Relaxed structures from a DFT study of W substituting for Ni at the Σ9 (221)[1-10] symmetric tilt grain boundary in CsCl-type NiAl

They can include metastable forms and reference structures, such as a clean host or a free molecule. Learned potentials proposed many of the starting structures, and made any amorphous part.

A periodic cell (Al84Ni83W), relaxed in r2SCAN with the first 21 atoms held:
168
Lattice="6.075 6.075 0 -6.075 6.075 0 0 0 27.7289" pbc="T T T"
Al -4.05 4.291 0.31
Al 0 4.291 0.31
Al 4.05 4.291 0.31
Ni 0 2.107 1.282
Ni -4.05 6.519 1.345
Ni 0 6.519 1.345
Ni 4.05 6.519 1.345
Ni -2.025 8.182 1.282
Ni 2.025 8.182 1.282
Ni -2.025 4.365 26.165
Ni 2.025 4.366 26.165
Ni 0 10.44 26.165
Ni -4.05 5.968 26.339
Ni 0 5.968 26.339
Ni 4.05 5.968 26.339
Al -2.025 2.268 27.45
Al 2.025 2.268 27.45
Al 0 8.343 27.45
Al 0 0.327 27.491
Al -2.025 6.402 27.491
Al 2.025 6.402 27.491
Al -2.025 5.588 2.275
Al 2.024 5.588 2.275
Al 0 11.663 2.274
Al -2.028 2.745 2.732
Al 2.026 2.745 2.732
Ni -4.053 4.21 2.728
Ni -0.002 4.21 2.73
Ni 4.049 4.21 2.728
Al -0.001 8.819 2.733
Ni -0.001 1.602 3.646
Ni -2.023 7.672 3.649
Ni 2.021 7.672 3.649
Al -4.051 6.272 3.987
Al -0.001 6.27 3.994
Al 4.05 6.272 3.987
Ni -2.028 4.821 4.518
Ni 2.025 4.821 4.518
Ni -0.002 10.897 4.518
Al -0.001 3.537 5.023
Al -2.024 9.608 5.02
Al 2.023 9.608 5.02
Ni -2.027 2.182 5.409
Ni 2.024 2.182 5.41
Ni -0.001 8.251 5.425
Al -0.001 0.824 5.929
Al -2.026 6.892 5.935
Al 2.024 6.892 5.934
Ni -4.054 5.56 6.381
Ni -0.001 5.559 6.397
Ni 4.052 5.56 6.381
Al -2.027 4.206 6.888
Al 2.025 4.206 6.889
Al -0.001 10.278 6.887
Ni -0.002 2.862 7.378
Ni -2.023 8.924 7.371
Ni 2.019 8.924 7.371
Al -4.051 7.595 7.804
Al -0.002 7.59 7.823
Al 4.048 7.596 7.803
Ni -0.002 0.163 8.318
Ni -2.027 6.237 8.337
Ni 2.024 6.238 8.336
Al -4.051 4.885 8.744
Al 4.047 4.885 8.744
Al -0.002 4.895 8.775
Ni -2.026 3.571 9.265
Ni 2.023 3.571 9.266
Ni -0.002 9.651 9.275
Al -0.002 2.158 9.735
Al -2.025 8.231 9.745
Al 2.021 8.231 9.745
Ni -4.055 6.867 10.106
Ni 4.051 6.867 10.104
Ni -0.002 6.89 10.15
Al -0.002 11.702 10.821
Al -2.021 5.61 10.851
Al 2.017 5.61 10.85
Ni -4.041 4.159 11.038
Ni 4.04 4.16 11.039
Ni -0.001 4.133 11.075
Al -2.041 2.824 11.594
Al 2.038 2.826 11.594
Al -0.002 8.966 11.629
Ni -0.001 1.787 12.244
Ni -1.997 7.815 12.245
Ni 1.993 7.815 12.245
Ni -0.002 6.188 12.446
Ni -4.019 6.255 12.416
Ni 4.016 6.256 12.415
Al -2.05 9.926 13.489
Al 2.049 9.925 13.486
Al -0.003 11.982 13.522
Al -0.003 3.835 13.572
Al -2.014 5.782 13.612
Al 2.011 5.781 13.611
Al -0.003 7.838 14.118
Al -4.025 7.918 14.149
Al 4.021 7.917 14.149
Ni -4.055 5.674 15.105
Ni 4.051 5.674 15.109
Ni -2.056 3.998 15.166
Ni 2.049 3.998 15.166
Ni -0.002 5.639 15.211
W 0.002 10.149 15.258
Al -0.002 0.525 16.164
Al -2.042 6.547 16.158
Al 2.037 6.546 16.158
Al -0.002 3.353 16.609
Ni -4.085 7.925 16.609
Ni 4.082 7.925 16.609
Ni -0.001 7.991 16.599
Al -2.131 9.354 16.786
Al 2.127 9.352 16.79
Ni -1.988 4.501 17.58
Ni 1.984 4.502 17.58
Ni -0.003 10.456 17.662
Al -4.076 5.857 17.881
Al -0.003 5.893 17.897
Al 4.07 5.858 17.882
Ni -0.002 1.257 18.428
Ni -2.045 7.278 18.426
Ni 2.038 7.277 18.426
Al -2.028 2.533 18.92
Al 2.023 2.534 18.92
Al -0.003 8.537 18.968
Ni -0.002 3.905 19.342
Ni -2.019 9.957 19.351
Ni 2.015 9.957 19.351
Al -2.037 5.247 19.863
Al 2.032 5.247 19.864
Al -0.003 11.342 19.885
Ni -4.062 6.592 20.299
Ni -0.002 6.558 20.331
Ni 4.058 6.592 20.299
Al -0.003 1.878 20.801
Al -2.032 7.936 20.807
Al 2.027 7.936 20.807
Ni -2.03 3.224 21.279
Ni 2.025 3.224 21.279
Ni -0.003 9.292 21.295
Al -4.054 4.564 21.738
Al -0.003 4.552 21.742
Al 4.048 4.564 21.738
Ni -2.027 5.921 22.257
Ni 2.02 5.921 22.258
Ni -0.004 12.008 22.262
Al -4.05 7.274 22.675
Al -0.003 7.268 22.687
Al 4.045 7.274 22.675
Ni -0.003 2.513 23.189
Ni -2.025 8.589 23.19
Ni 2.019 8.589 23.189
Al -2.029 3.931 23.659
Al 2.026 3.931 23.659
Al -0.002 10.011 23.66
Ni -4.051 5.288 24.043
Ni -0.003 5.274 24.049
Ni 4.046 5.289 24.042
Al -0.002 0.483 24.758
Al -2.024 6.558 24.755
Al 2.021 6.558 24.755
Ni -4.051 8.027 24.974
Ni -0.003 8.032 24.977
Ni 4.046 8.027 24.974
Al -0.001 3.251 25.529
Al -2.026 9.333 25.526
Al 2.024 9.332 25.526

A slab (Al84Ni83W), relaxed in r2SCAN with the first 21 atoms held:
168
Lattice="6.075 6.075 0 -6.075 6.075 0 0 0 39.63" pbc="T T F"
Ni -2.024 4.349 16.581
Ni 2.026 4.349 16.581
Ni 0.001 10.424 16.581
Ni -4.049 5.957 16.733
Ni 0.001 5.957 16.733
Ni 4.051 5.957 16.733
Al -2.024 2.251 17.849
Al 2.026 2.251 17.849
Al 0.001 8.326 17.849
Al 0.001 0.313 17.891
Al -2.024 6.388 17.891
Al 2.026 6.388 17.891
Al -4.049 4.27 18.435
Al 0.001 4.27 18.435
Al 4.051 4.27 18.435
Ni 0.001 2.087 19.417
Ni -2.024 8.162 19.417
Ni 2.026 8.162 19.417
Ni -4.049 6.499 19.472
Ni 0.001 6.499 19.472
Ni 4.051 6.499 19.472
Al 0.002 0.609 6.497
Al -2.023 6.684 6.497
Al 2.027 6.684 6.497
Ni -4.047 8.02 7.014
Ni 0.003 8.02 7.014
Ni 4.053 8.02 7.014
Al 0.002 3.303 7.236
Al -2.023 9.378 7.236
Al 2.027 9.378 7.236
Ni -2.023 4.577 7.86
Ni 2.027 4.577 7.86
Ni 0.002 10.651 7.86
Al -4.049 5.935 8.209
Al 0.001 5.935 8.209
Al 4.051 5.935 8.209
Ni 0.002 1.224 8.837
Ni -2.023 7.299 8.837
Ni 2.027 7.299 8.837
Al -2.024 2.574 9.284
Al 2.026 2.574 9.283
Al 0.001 8.648 9.284
Ni 0.001 3.939 9.694
Ni -2.024 10.014 9.694
Ni 2.026 10.014 9.694
Al -2.024 5.276 10.211
Al 2.026 5.276 10.211
Al 0.001 11.351 10.211
Ni -4.049 6.618 10.672
Ni 0.001 6.618 10.672
Ni 4.051 6.618 10.672
Al 0.001 1.906 11.177
Al -2.024 7.981 11.177
Al 2.026 7.981 11.177
Ni -2.025 3.257 11.645
Ni 2.025 3.257 11.645
Ni 0.001 9.332 11.645
Al -4.049 4.59 12.102
Al 0.001 4.59 12.103
Al 4.05 4.59 12.102
Ni -2.025 5.953 12.624
Ni 2.025 5.953 12.624
Ni 0 12.028 12.623
Al -4.05 7.306 13.047
Al 0 7.306 13.047
Al 4.05 7.306 13.047
Ni 0 2.539 13.568
Ni -2.025 8.614 13.568
Ni 2.025 8.614 13.568
Al -2.025 3.952 14.038
Al 2.025 3.952 14.038
Al 0 10.027 14.038
Ni -4.051 5.315 14.409
Ni -0.001 5.316 14.409
Ni 4.049 5.315 14.409
Al 0 0.491 15.147
Al -2.025 6.566 15.147
Al 2.025 6.566 15.147
Ni -4.051 8.033 15.359
Ni -0.001 8.033 15.359
Ni 4.049 8.033 15.359
Al 0.001 3.278 15.898
Al -2.024 9.354 15.898
Al 2.026 9.354 15.898
Al -2.024 5.574 20.414
Al 2.026 5.574 20.414
Al 0.001 11.647 20.413
Al -2.026 2.723 20.87
Al 2.026 2.723 20.871
Ni -4.051 4.19 20.869
Ni 0 4.192 20.866
Ni 4.05 4.19 20.869
Al 0 8.796 20.873
Ni -0.001 1.58 21.792
Ni -2.024 7.656 21.799
Ni 2.024 7.656 21.799
Al -4.049 6.252 22.134
Al 0 6.251 22.139
Al 4.049 6.252 22.135
Ni -2.026 4.804 22.667
Ni 2.025 4.805 22.667
Ni 0 10.883 22.668
Al 0 3.516 23.163
Al -2.023 9.589 23.17
Al 2.023 9.589 23.171
Ni -2.027 2.16 23.567
Ni 2.026 2.16 23.566
Ni -0.001 8.23 23.578
Al -0.001 0.799 24.078
Al -2.025 6.868 24.089
Al 2.023 6.868 24.089
Ni -4.058 5.534 24.542
Ni -0.001 5.524 24.546
Ni 4.056 5.534 24.543
Al -2.033 4.178 25.05
Al -0.001 10.257 25.049
Al 2.031 4.177 25.05
Ni -0.002 2.825 25.509
Ni -2.01 8.9 25.528
Ni 2.008 8.9 25.528
Al -4.047 7.57 25.965
Al -0.002 7.554 25.983
Al 4.043 7.57 25.966
Ni -0.002 0.15 26.472
Ni -2.03 6.201 26.491
Ni 2.027 6.201 26.491
Al -4.058 4.862 26.931
Al -0.002 4.85 26.929
Al 4.053 4.861 26.931
Ni -2.033 3.542 27.444
Ni 2.028 3.541 27.444
Ni -0.002 9.624 27.435
Al -0.003 2.168 27.884
Al -2.021 8.196 27.896
Al 2.016 8.196 27.897
Ni -4.078 6.873 28.283
Ni 4.074 6.873 28.284
Ni -0.004 6.806 28.357
Al -2.111 5.553 29.006
Al 2.107 5.553 29.005
Al -0.002 11.657 28.994
Ni -4.074 4.097 29.255
Ni 4.071 4.096 29.255
Ni 0 4.208 29.315
Al -2.045 2.795 29.79
Al 2.041 2.794 29.79
Al -0.001 8.929 29.792
Ni -0.002 1.684 30.315
Ni -1.95 7.718 30.389
Ni 1.948 7.718 30.39
Ni -4.022 6.218 30.602
Ni 4.017 6.217 30.604
W 0 6.205 30.793
Al -2.079 9.864 31.707
Al 2.076 9.864 31.706
Al -0.002 3.624 31.754
Al -0.001 11.933 31.761
Al -2.208 6.197 32.269
Al 2.204 6.202 32.275
Al -4.25 7.862 32.384
Al 4.248 7.863 32.382
Al -0.004 8.068 32.561
Ni -2.016 4.016 33.044
Ni 2.012 4.017 33.042
Ni -0.002 5.615 33.045
Ni -4.209 5.582 33.19
Ni 4.207 5.583 33.19
Ni -0.002 10.201 33.255

A slab (Al84Ni83W), relaxed in r2SCAN with the first 21 atoms held:
168
Lattice="6.075 6.075 0 -6.075 6.075 0 0 0 39.63" pbc="T T F"
Ni -2.024 4.349 16.581
Ni 2.026 4.349 16.581
Ni 0.001 10.424 16.581
Ni -4.049 5.957 16.733
Ni 0.001 5.957 16.733
Ni 4.051 5.957 16.733
Al -2.024 2.251 17.849
Al 2.026 2.251 17.849
Al 0.001 8.326 17.849
Al 0.001 0.313 17.891
Al -2.024 6.388 17.891
Al 2.026 6.388 17.891
Al -4.049 4.27 18.435
Al 0.001 4.27 18.435
Al 4.051 4.27 18.435
Ni 0.001 2.087 19.417
Ni -2.024 8.162 19.417
Ni 2.026 8.162 19.417
Ni -4.049 6.499 19.472
Ni 0.001 6.499 19.472
Ni 4.051 6.499 19.472
Al 0.003 0.61 6.496
Al -2.022 6.685 6.496
Al 2.028 6.685 6.496
Ni -4.046 8.02 7.013
Ni 0.004 8.02 7.013
Ni 4.054 8.02 7.013
Al 0.003 3.304 7.236
Al -2.022 9.379 7.236
Al 2.028 9.379 7.236
Ni -2.022 4.577 7.86
Ni 2.028 4.577 7.86
Ni 0.003 10.652 7.86
Al -4.047 5.936 8.208
Al 0.002 5.936 8.208
Al 4.053 5.936 8.208
Ni 0.003 1.225 8.837
Ni -2.022 7.3 8.837
Ni 2.028 7.3 8.837
Al -2.023 2.574 9.283
Al 2.027 2.574 9.283
Al 0.002 8.649 9.283
Ni 0.002 3.94 9.694
Ni -2.023 10.015 9.694
Ni 2.027 10.015 9.694
Al -2.024 5.277 10.21
Al 2.026 5.277 10.21
Al 0.001 11.352 10.21
Ni -4.048 6.618 10.672
Ni 0.002 6.618 10.672
Ni 4.052 6.618 10.672
Al 0.001 1.907 11.177
Al -2.024 7.982 11.177
Al 2.026 7.982 11.177
Ni -2.024 3.257 11.645
Ni 2.026 3.257 11.645
Ni 0.001 9.332 11.644
Al -4.049 4.591 12.102
Al 0.001 4.591 12.102
Al 4.051 4.591 12.102
Ni -2.025 5.954 12.623
Ni 2.025 5.954 12.623
Ni 0 12.028 12.623
Al -4.049 7.306 13.047
Al 0.001 7.306 13.047
Al 4.051 7.306 13.047
Ni 0 2.54 13.568
Ni -2.025 8.614 13.568
Ni 2.025 8.615 13.568
Al -2.024 3.953 14.038
Al 2.026 3.953 14.038
Al 0 10.027 14.038
Ni -4.051 5.316 14.409
Ni -0.001 5.316 14.409
Ni 4.049 5.316 14.409
Al 0 0.491 15.147
Al -2.025 6.566 15.147
Al 2.025 6.566 15.147
Ni -4.051 8.033 15.358
Ni -0.001 8.033 15.359
Ni 4.05 8.033 15.359
Al 0.001 3.279 15.898
Al -2.024 9.354 15.898
Al 2.026 9.354 15.898
Al -2.023 5.576 20.413
Al 2.026 5.569 20.416
Al -0.001 11.651 20.413
Al -2.025 2.722 20.873
Al 2.025 2.719 20.879
Ni -4.05 4.194 20.86
Ni 0 4.189 20.872
Ni 4.049 4.189 20.872
Al 0.001 8.797 20.874
Ni -0.006 1.581 21.803
Ni -2.02 7.656 21.803
Ni 2.025 7.651 21.79
Al 0.002 6.248 22.143
Al 4.05 6.248 22.144
Al -4.049 6.252 22.134
Ni -2.019 4.803 22.659
Ni 2.025 4.8 22.675
Ni -0.004 10.878 22.659
Al 0.002 3.513 23.178
Al -2.027 9.589 23.178
Al 2.026 9.591 23.151
Ni 2.025 2.147 23.583
Ni -2.026 2.158 23.576
Ni 0.001 8.233 23.575
Al -0.003 0.792 24.099
Al -2.021 6.868 24.099
Al 2.025 6.868 24.08
Ni -4.05 5.527 24.522
Ni 0.005 5.534 24.557
Ni 4.044 5.534 24.558
Al -2.018 4.186 25.04
Al -0.008 10.261 25.04
Al 2.024 4.172 25.06
Ni 0 2.826 25.541
Ni -2.026 8.903 25.542
Ni 2.025 8.908 25.485
Al -4.05 7.54 25.977
Al 0 7.57 25.987
Al 4.049 7.569 25.988
Ni -0.037 0.126 26.523
Ni -1.988 6.201 26.522
Ni 2.025 6.222 26.471
Al -4.05 4.859 26.893
Al 0.021 4.869 26.951
Al 4.028 4.87 26.951
Ni -1.999 3.57 27.422
Ni -0.026 9.646 27.422
Ni 2.025 3.487 27.451
Al 2.024 8.266 27.821
Al -0.005 2.117 27.905
Al -2.021 8.192 27.905
Ni -4.05 6.792 28.298
Ni 0.043 6.894 28.375
Ni 4.007 6.895 28.376
Al 2.025 5.426 28.95
Al -1.996 5.606 29.056
Al -0.029 11.681 29.057
Ni -4.049 4.175 29.221
Ni 0.018 4.09 29.27
Ni 4.033 4.091 29.271
Al 2.025 2.696 29.783
Al -1.986 2.94 29.776
Al -0.039 9.014 29.775
W 2.025 7.598 30.345
Ni -0.068 1.68 30.404
Ni -1.959 7.754 30.404
Ni -4.05 6.213 30.631
Ni 0.033 6.101 30.693
Ni 4.019 6.102 30.695
Al 2.025 9.817 31.738
Al 0.044 3.719 31.774
Al -2.068 9.794 31.774
Al -2.055 5.939 31.97
Al 0.032 12.017 31.972
Al 2.025 5.949 32.281
Al -0.023 7.878 32.333
Al 4.072 7.878 32.335
Al -4.048 7.83 32.383
Ni 2.025 3.907 33.25
Ni -2.004 3.991 33.213
Ni -4.048 5.534 33.174
Ni -0.084 5.538 33.217
Ni 4.135 5.538 33.218
Ni -0.02 10.066 33.212

A slab (Al84Ni83W), relaxed in r2SCAN with the first 21 atoms held:
168
Lattice="6.075 6.075 0 -6.075 6.075 0 0 0 39.63" pbc="T T F"
Ni -2.024 4.349 16.581
Ni 2.026 4.349 16.581
Ni 0.001 10.424 16.581
Ni -4.049 5.957 16.733
Ni 0.001 5.957 16.733
Ni 4.051 5.957 16.733
Al -2.024 2.251 17.849
Al 2.026 2.251 17.849
Al 0.001 8.326 17.849
Al 0.001 0.313 17.891
Al -2.024 6.388 17.891
Al 2.026 6.388 17.891
Al -4.049 4.27 18.435
Al 0.001 4.27 18.435
Al 4.051 4.27 18.435
Ni 0.001 2.087 19.417
Ni -2.024 8.162 19.417
Ni 2.026 8.162 19.417
Ni -4.049 6.499 19.472
Ni 0.001 6.499 19.472
Ni 4.051 6.499 19.472
Al 0.004 0.61 6.496
Al -2.021 6.684 6.496
Al 2.029 6.684 6.496
Ni -4.045 8.02 7.014
Ni 0.004 8.02 7.014
Ni 4.055 8.02 7.014
Al 0.004 3.303 7.236
Al -2.021 9.378 7.236
Al 2.029 9.378 7.236
Ni -2.021 4.577 7.86
Ni 2.029 4.577 7.86
Ni 0.004 10.651 7.86
Al -4.047 5.935 8.208
Al 0.003 5.935 8.208
Al 4.053 5.935 8.209
Ni 0.003 1.224 8.837
Ni -2.022 7.299 8.837
Ni 2.028 7.299 8.837
Al -2.023 2.574 9.283
Al 2.027 2.574 9.283
Al 0.002 8.649 9.283
Ni 0.003 3.94 9.694
Ni -2.022 10.014 9.694
Ni 2.028 10.015 9.694
Al -2.023 5.277 10.21
Al 2.027 5.277 10.21
Al 0.002 11.351 10.21
Ni -4.048 6.618 10.672
Ni 0.002 6.618 10.672
Ni 4.052 6.618 10.672
Al 0.002 1.906 11.177
Al -2.023 7.981 11.177
Al 2.027 7.981 11.177
Ni -2.024 3.257 11.645
Ni 2.026 3.257 11.645
Ni 0.001 9.332 11.645
Al -4.049 4.59 12.102
Al 0.001 4.59 12.102
Al 4.051 4.59 12.102
Ni -2.025 5.953 12.624
Ni 2.025 5.953 12.623
Ni 0 12.028 12.623
Al -4.049 7.306 13.047
Al 0.001 7.306 13.047
Al 4.051 7.306 13.047
Ni 0 2.539 13.568
Ni -2.025 8.614 13.568
Ni 2.025 8.614 13.568
Al -2.024 3.952 14.038
Al 2.026 3.953 14.038
Al 0.001 10.027 14.038
Ni -4.051 5.315 14.409
Ni -0.001 5.316 14.409
Ni 4.049 5.316 14.409
Al 0 0.491 15.147
Al -2.025 6.566 15.147
Al 2.025 6.566 15.147
Ni -4.05 8.033 15.359
Ni -0.001 8.033 15.359
Ni 4.05 8.033 15.359
Al 0.001 3.279 15.898
Al -2.024 9.354 15.898
Al 2.026 9.353 15.898
Al -2.023 5.576 20.413
Al 2.026 5.573 20.415
Al 0 11.651 20.413
Al -2.025 2.725 20.872
Al 2.026 2.725 20.872
Ni -4.05 4.193 20.866
Ni -0.001 4.192 20.869
Ni 4.05 4.192 20.868
Al 0.001 8.8 20.872
Ni -0.002 1.585 21.799
Ni -2.023 7.66 21.799
Ni 2.025 7.656 21.798
Al -4.049 6.258 22.131
Al 0.001 6.254 22.138
Al 4.051 6.254 22.137
Ni -2.024 4.808 22.662
Ni 2.026 4.805 22.668
Ni 0.001 10.883 22.663
Al 0.001 3.521 23.171
Al -2.023 9.595 23.171
Al 2.026 9.594 23.166
Ni -2.026 2.161 23.573
Ni 2.025 2.162 23.575
Ni 0.002 8.236 23.573
Al -0.001 0.802 24.092
Al -2.022 6.877 24.092
Al 2.026 6.872 24.093
Ni -4.049 5.547 24.527
Ni 0 5.541 24.546
Ni 4.052 5.541 24.545
Al -2.024 4.189 25.042
Al 0.001 10.264 25.042
Al 2.026 4.185 25.053
Ni -0.004 2.836 25.528
Ni -2.02 8.911 25.528
Ni 2.026 8.907 25.517
Al -4.049 7.574 25.978
Al 0.003 7.571 25.981
Al 4.048 7.571 25.981
Ni -0.003 0.142 26.499
Ni -2.018 6.216 26.499
Ni 2.026 6.21 26.504
Al -4.049 4.873 26.897
Al 0.003 4.871 26.928
Al 4.048 4.87 26.928
Ni -2.023 3.565 27.426
Ni 2.026 3.559 27.449
Ni 0 9.64 27.427
Al 0.003 2.137 27.897
Al -2.027 8.213 27.896
Al 2.025 8.208 27.886
Ni -4.049 6.832 28.299
Ni 0.004 6.847 28.317
Ni 4.047 6.846 28.317
Al -2.023 5.6 29.078
Al 2.026 5.588 29.093
Al 0.001 11.675 29.077
Ni -4.047 4.146 29.186
Ni 0.006 4.136 29.237
Ni 4.049 4.137 29.238
Al -2.03 2.823 29.741
Al 0.008 8.899 29.741
Al 2.026 2.781 29.778
Ni -0.026 1.734 30.375
Ni -1.996 7.809 30.374
Ni 2.027 7.805 30.378
Ni -4.048 6.216 30.63
Ni 0.007 6.207 30.641
Ni 4.047 6.208 30.641
Al 2.028 9.888 31.602
Al 0.038 3.8 31.686
Al -2.058 9.873 31.687
Al -2.033 6.036 31.951
Al 2.027 6.028 31.999
Al 0.012 12.108 31.95
Al 0 7.926 32.323
Al 4.055 7.926 32.325
Al -4.05 7.86 32.406
Ni 2.026 4.021 33.133
Ni -0.025 5.6 33.141
Ni 4.08 5.599 33.141
Ni -2.024 4.072 33.156
Ni 0.004 10.147 33.157
W -4.048 5.449 33.491

A slab (Al84Ni83W, net moment 1.5 μB), relaxed in r2SCAN with the first 21 atoms held:
168
Lattice="6.075 6.075 0 -6.075 6.075 0 0 0 39.63" pbc="T T F"
Ni -2.024 4.349 16.581
Ni 2.026 4.349 16.581
Ni 0.001 10.424 16.581
Ni -4.049 5.957 16.733
Ni 0.001 5.957 16.733
Ni 4.051 5.957 16.733
Al -2.024 2.251 17.849
Al 2.026 2.251 17.849
Al 0.001 8.326 17.849
Al 0.001 0.313 17.891
Al -2.024 6.388 17.891
Al 2.026 6.388 17.891
Al -4.049 4.27 18.435
Al 0.001 4.27 18.435
Al 4.051 4.27 18.435
Ni 0.001 2.087 19.417
Ni -2.024 8.162 19.417
Ni 2.026 8.162 19.417
Ni -4.049 6.499 19.472
Ni 0.001 6.499 19.472
Ni 4.051 6.499 19.472
Al 0.003 0.61 6.496
Al -2.022 6.685 6.496
Al 2.028 6.685 6.496
Ni -4.047 8.02 7.014
Ni 0.003 8.02 7.014
Ni 4.053 8.02 7.014
Al 0.002 3.304 7.236
Al -2.022 9.379 7.236
Al 2.028 9.379 7.236
Ni -2.022 4.577 7.86
Ni 2.028 4.577 7.86
Ni 0.003 10.652 7.86
Al -4.048 5.936 8.208
Al 0.002 5.935 8.208
Al 4.052 5.936 8.208
Ni 0.002 1.224 8.837
Ni -2.023 7.299 8.837
Ni 2.027 7.299 8.837
Al -2.024 2.574 9.283
Al 2.026 2.574 9.283
Al 0.001 8.649 9.283
Ni 0.002 3.94 9.694
Ni -2.023 10.015 9.694
Ni 2.027 10.015 9.694
Al -2.024 5.277 10.21
Al 2.026 5.277 10.21
Al 0.001 11.352 10.21
Ni -4.049 6.618 10.672
Ni 0.001 6.618 10.672
Ni 4.051 6.618 10.672
Al 0.001 1.906 11.177
Al -2.024 7.981 11.177
Al 2.026 7.981 11.177
Ni -2.024 3.257 11.645
Ni 2.026 3.257 11.645
Ni 0.001 9.332 11.645
Al -4.049 4.59 12.102
Al 0.001 4.59 12.102
Al 4.051 4.59 12.102
Ni -2.025 5.953 12.624
Ni 2.025 5.953 12.623
Ni 0 12.028 12.623
Al -4.05 7.306 13.047
Al 0 7.306 13.047
Al 4.05 7.306 13.047
Ni 0 2.539 13.568
Ni -2.025 8.614 13.568
Ni 2.025 8.614 13.568
Al -2.025 3.952 14.038
Al 2.025 3.953 14.038
Al 0 10.027 14.038
Ni -4.051 5.315 14.409
Ni -0.001 5.316 14.409
Ni 4.049 5.316 14.409
Al 0 0.491 15.147
Al -2.025 6.566 15.147
Al 2.025 6.566 15.147
Ni -4.051 8.033 15.359
Ni -0.001 8.033 15.359
Ni 4.049 8.033 15.359
Al 0.001 3.279 15.898
Al -2.024 9.354 15.898
Al 2.026 9.354 15.898
Al -2.024 5.571 20.411
Al 2.026 5.569 20.413
Al 0 11.646 20.412
Al -2.025 2.721 20.873
Al 2.025 2.721 20.874
Ni -4.051 4.19 20.866
Ni -0.001 4.188 20.868
Ni 4.05 4.189 20.867
Al 0.001 8.796 20.873
Ni -0.002 1.578 21.798
Ni 2.025 7.65 21.796
Ni -2.023 7.652 21.797
Al 0.001 6.248 22.137
Al 4.05 6.248 22.136
Al -4.05 6.251 22.132
Ni -2.025 4.8 22.661
Ni 2.025 4.798 22.665
Ni 0 10.875 22.661
Al 0 3.512 23.17
Al -2.025 9.587 23.169
Al 2.025 9.587 23.164
Ni -2.027 2.154 23.572
Ni 2.025 2.153 23.576
Ni 0.001 8.229 23.572
Al -0.002 0.793 24.091
Al -2.024 6.868 24.091
Al 2.025 6.865 24.09
Ni -4.05 5.537 24.529
Ni -0.001 5.532 24.543
Ni 4.051 5.532 24.542
Al -2.025 4.18 25.041
Al 2.025 4.176 25.05
Al -0.001 10.255 25.041
Ni -0.003 2.825 25.526
Ni -2.023 8.9 25.526
Ni 2.025 8.898 25.515
Al -4.051 7.562 25.982
Al 0.001 7.562 25.979
Al 4.048 7.562 25.979
Ni -0.005 0.13 26.498
Ni -2.02 6.205 26.498
Ni 2.025 6.2 26.499
Al -4.051 4.864 26.899
Al 0.002 4.858 26.924
Al 4.046 4.858 26.924
Ni 2.025 3.55 27.444
Ni -2.025 3.555 27.425
Ni -0.002 9.63 27.426
Al 0.002 2.126 27.896
Al -2.03 8.201 27.896
Al 2.024 8.198 27.881
Ni -4.051 6.82 28.312
Ni 0.001 6.833 28.309
Ni 4.046 6.832 28.31
Al -2.025 5.587 29.078
Al 2.024 5.576 29.084
Al -0.002 11.662 29.078
Ni -4.049 4.131 29.189
Ni 0.001 4.127 29.234
Ni 4.05 4.127 29.235
Al -2.028 2.804 29.736
Al 0.002 8.879 29.737
Al 2.024 2.782 29.773
Ni -0.017 1.722 30.376
Ni -2.009 7.797 30.376
Ni 2.024 7.788 30.365
Ni -4.05 6.185 30.646
Ni 0.005 6.201 30.635
Ni 4.045 6.201 30.635
Al 2.025 9.859 31.602
Al 0.035 3.791 31.684
Al -2.06 9.866 31.684
Al -2.026 6.022 31.951
Al 2.025 6.013 31.988
Al 0.001 12.097 31.951
Al -0.003 7.914 32.323
Al 4.052 7.914 32.324
Al -4.051 7.857 32.393
Ni 2.024 4.014 33.131
Ni -0.022 5.591 33.139
Ni 4.072 5.59 33.14
Ni -2.033 4.058 33.157
Ni 0.009 10.133 33.157
W -4.05 5.442 33.491
